Simulation summary

compound  symmetry  case  method  remark  result
cubic Y₂O₃  Ia3̄, no. 206  N-N pair (NO–NO), charge +3, spin 1/2, about C1 symmetry, nucleus: N with 1 N at 1.18 Å and 3 Y at 2.42 to 2.78 Å, part of the defect, 1.18 Å from the atom with the most spin  HSE06  -  nitrogen-14 hyperfine interaction tensor eigenvalue closest to zero -15.4 MHz; ¹⁴N HFC principal value A_ii (second largest in magnitude) -16.2 MHz; principal ¹⁴N hyperfine coupling constant of largest magnitude 55.1 MHz; core-polarization correction to the ¹⁴N Fermi-contact hyperfine coupling -22.6 MHz
HfZrO4  Cmmm  Sc on Zr's site, with the pure elements as reservoirs  r²SCAN with HSE06 band edges  not checked against measurements  formation energy ΔE_f with the Fermi level at the center of the bandgap 0.64 eV; q minimizing the formation energy E_f(q) at E_F = E_g/2 above the VBM -1 e